Compound & Symmetry & Theory & Formation energy [eV/atom] \\
\hline
H6Na2Pd & Fm-3m, no. 225 & RPA@r2SCAN & -0.2 \\
PtTa & Pmma, no. 51 & r2SCAN+SOC & -0.7 \\
AsPt & P-3m1, no. 164 & PET-OMat-S (machine-learned potential) & -0.3 \\
CuAuZnGeS4 & I-4 & hybrid DFT (HSE06) & -0.4 \\